{"formula": "BeOsGe", "sg": "Fdd2, orthorhombic", "xc": "r2SCAN", "magnetic moment per atom [μ_B/atom]": 0.00}
{"formula": "CdPdBa₂", "sg": "Amm2, orthorhombic", "xc": "r2SCAN", "theoretical density [g/cm3]": 5.68, "E_compound − E_competing phases [meV/atom]": 28, "crystal binding energy relative to isolated atoms [eV atom⁻¹]": 2.75, "density of states at the Fermi energy [per eV per atom]": 0.71}
{"formula": "Rb₂NO₃Cl", "sg": "R3m, rhombohedral", "xc": "PBEsol", "formation enthalpy [eV atom⁻¹]": -1.31}
{"formula": "Ga₃Y₂Ge₃", "sg": "Amm2, orthorhombic", "xc": "r²SCAN+rVV10", "net transport spin polarization along the majority-spin direction [%]": 0.0, "root mean square Fermi velocity [10⁵ m/s]": 7.02, "smallest principal plasma frequency [eV]": 3.19, "ρλ product [10⁻¹⁶ Ω m²]": 14.9, "resistivity × electron MFP, best axis [10⁻¹⁶ Ω m²]": 10.5, "highest ρλ among the transport axes [10⁻¹⁶ Ω m²]": 30.1}
{"formula": "RbAuBr2Cl", "sg": "C2/m", "xc": "an independent-particle absorption spectrum (r²SCAN+rVV10, shifted to HSE06's gap)", "photovoltaic efficiency limit for an absorber thickness of 50 nm [%]": 19.4, "birefringence at 589 nm": 0.744, "refractive index at a wavelength of 589 nm": 1.43, "calculated optical absorption edge minus bandgap [eV]": 0.09}
{"formula": "La₂CF", "sg": "P3̄m1, trigonal", "xc": "PBEsol", "cell volume per atom [Å^3/atom]": 21.4}
{"formula": "InS (indium monosulfide)", "sg": "Pnnm, orthorhombic", "xc": "PBE", "lightest principal electron mass [m₀]": 0.27, "maximum directional electron effective mass [m₀]": 1.19, "DOS effective mass of electrons m_de [m₀]": 0.86, "vertical energy gap from the conduction band edge to the next band up [eV]": 0.87, "minimum energy separation to the next conduction band for states near the CBM [eV]": 0.44, "smallest principal effective mass of holes [m₀]": 0.43, "lab value": "electron mass 0.4 m_e (orthorhombic)"}
{"formula": "Mo₂Ti₃Si₃N", "sg": "P6₃/mcm, hexagonal", "xc": "r2SCAN", "cell volume per atom [Å^3/atom]": 13.4}
{"formula": "Sn₂Ni₃Li", "sg": "P6/mmm, hexagonal", "xc": "phonons alone in PBEsol, at 300 K", "electronic mean free path ℓ at T = 300 K [nm]": 14.6}
{"formula": "InMgS₂Br", "sg": "R3̄m, rhombohedral", "xc": "optB86b-vdW", "cell volume per atom [Å^3/atom]": 22.8}
{"formula": "Zr5Sn3", "sg": "P63/mcm", "xc": "r2SCAN", "net transport spin polarization along the majority-spin direction [%]": 0.0, "smallest principal plasma frequency [eV]": 2.10, "intraband plasma frequency maximised over crystal directions [eV]": 3.07, "ρλ product [10⁻¹⁶ Ω m²]": 29.5, "resistivity × electron MFP, best axis [10⁻¹⁶ Ω m²]": 20.1, "highest ρλ among the transport axes [10⁻¹⁶ Ω m²]": 38.5}
{"formula": "TlMg₂", "sg": "I4₁/amd, tetragonal", "xc": "r2SCAN", "cell volume per atom [Å^3/atom]": 23.0}